{"formula": "YV2Pd9", "sg": "P4/mmm", "case": "In substituting for Pd (site 2 of 4), 1 in 18", "xc": "DFT (r2SCAN)", "cell parameter a [Å]": 3.969, "c lattice constant [Å]": 11.98, "average bond length at the dopant site (12 nearest neighbors) [Å]": 2.834, "atomic volume change ΔΩ/Ω_0 [%]": 2.089}
{"formula": "MoMnIrSi", "sg": "No. 216", "case": "(110) slab, t_film = 4.2 Å", "xc": "PBEsol+DMFT", "maximum long-time d-shell magnetic moment in the paramagnetic phase [μB]": 3.542, "instantaneous d-shell moment (maximum over sites) [μB]": 3.713}
{"formula": "Sr2Sn", "sg": "Pnma", "case": "(001) surface, 20.0 Å film", "xc": "DFT (r2SCAN)", "theoretical energy gap [eV]": 0.35}
{"formula": "AgCu2PS4", "sg": "No. 31", "case": "Cd dopant on an Ag site, sublattice concentration 1/4", "xc": "DFT (PBEsol)", "energy of substitution [eV]": 0.54}
{"formula": "SrAu6Ge", "sg": "No. 166", "case": "(10-10) slab, t_film = 9.9 Å", "xc": "DFT (PBEsol)", "specific surface energy [J/m²]": 0.61}
{"formula": "Mg2Zn5STe6", "sg": "No. 160", "case": "neutral Te vacancy defect (site 2 of 6), 42-site supercell", "xc": "hybrid DFT (HSE06)", "theoretical widest gap in the density of states around E_F [eV]": 2.183, "theoretical HOMO-LUMO gap [eV]": 2.183}
{"formula": "BaSI", "sg": "C2/m", "case": "(010) surface, 12.7 Å film", "xc": "hybrid DFT (HSE06)", "average nearest-neighbor distance [Å]": 2.885, "z_max − z_min of the slab's atomic positions [Å]": 10.93, "minimum nearest-neighbour distance [Å]": 2.097}
{"formula": "Sn4GeTe5", "sg": "I4", "case": "In substituting for Ge, 1 in 4", "xc": "optPBE-vdW", "theoretical widest gap in the density of states around E_F [eV]": 0.330, "theoretical HOMO-LUMO gap [eV]": 0.000}
{"formula": "Sc2ZrIn", "case": "(100)-cut slab, thickness ≈ 13 Å, indexed as {110} in the underlying tetragonal cell, Ti substituted for the outermost Sc", "xc": "HISS", "electronic DOS in a window of about ±0.2 eV centered on the Fermi energy [states/eV per atom]": 0.825}
{"formula": "HgZn7S8", "sg": "No. 156", "case": "neutral Hg-on-Zn antisite (site 4 of 7), 48-site supercell", "xc": "DFT (r2SCAN)", "average outward relaxation of the first-neighbor shell around the defect [Å]": 0.186, "maximum host-atom displacement [Å]": 0.201}
{"formula": "Cd2Be4Se5S", "sg": "No. 1", "xc": "hybrid DFT (HSE06)", "mean interatomic distance between selenium and its 2 nearest neighbouring atoms [Å]": 2.244}
{"formula": "MgRhF6", "sg": "No. 148", "xc": "DFT (r2SCAN)", "cell parameter a [Å]": 4.997, "c lattice constant [Å]": 13.55}
{"formula": "LaTi2Rh2", "sg": "No. 139", "case": "(100) slab, t_film = 8.5 Å", "xc": "DFT (PBEsol)", "specific surface energy [J/m²]": 1.78}
{"formula": "CrMn2Ga", "sg": "No. 123", "case": "(110) slab, t_film = 6.0 Å", "xc": "DFT (PBEsol)", "remark": "doubtful", "magnetization M [Bohr magnetons per atom]": 0.64}
{"formula": "In3GaAl2As6", "sg": "No. 8", "case": "neutral Al vacancy defect (site 1 of 2), 36-atom cell, μ_i = μ_i(pure element)", "xc": "hybrid DFT (HSE06)", "remark": "doubtful: it includes the strain energy of another functional's geometry", "defect formation enthalpy ΔH_f [eV]": 4.82}
{"formula": "Y4CuIn", "sg": "No. 11", "case": "(100) slab, t_film = 10.4 Å", "xc": "PET-MAD-S 1.6 (machine-learned potential)", "specific surface energy [J/m²]": 1.03}
{"formula": "CoNiAs", "sg": "No. 216", "case": "(110) slab, t_film = 3.8 Å", "xc": "PET-OMat-S (machine-learned potential)", "specific surface energy [J/m²]": 1.31}
{"formula": "BaCuZnAl", "sg": "R3m", "case": "neutral Zn-on-Cu antisite, 32-atom cell, from the pure elements", "xc": "optB88-vdW", "remark": "doubtful: it includes the strain energy of another functional's geometry", "defect formation enthalpy ΔH_f [eV]": 0.11}
{"formula": "Ru2CoNi2Al3", "sg": "R3m", "case": "(11-20) surface, 4.1 Å film", "xc": "PBEsol+DMFT", "maximum long-time d-shell magnetic moment in the paramagnetic phase [μB]": 1.532, "instantaneous d-shell moment (maximum over sites) [μB]": 1.875, "mass enhancement m*/m": 2.854}
{"formula": "Ta4Nb4Mo", "sg": "No. 139", "xc": "r2SCAN+SOC", "electronic DOS in a window of about ±0.2 eV centered on the Fermi energy [states/eV per atom]": 1.191}
{"formula": "U3ReO12", "sg": "No. 229", "xc": "PBEsol+U", "remark": "doubtful: it includes the strain energy of another functional's geometry", "mixing enthalpy with respect to Pm-3m UO3 and Pm-3m ReO3 [meV per atom]": 89.77}
{"formula": "AgCu2I4", "sg": "No. 82", "case": "neutral Ag-on-Cu antisite (site 1 of 2), 35-site supercell", "xc": "DFT (r2SCAN)", "average outward relaxation of the first-neighbor shell around the defect [Å]": 0.206, "maximum host-atom displacement [Å]": 0.224}
{"formula": "Tl3CdSb", "sg": "No. 11", "xc": "rMS-RPBEl", "electronic DOS in a window of about ±0.4 eV centered on the Fermi energy [states/eV per atom]": 0.418}
{"formula": "K2NbSnO6", "sg": "No. 225", "xc": "DFT (r2SCAN)", "cell parameter a [Å]": 8.083}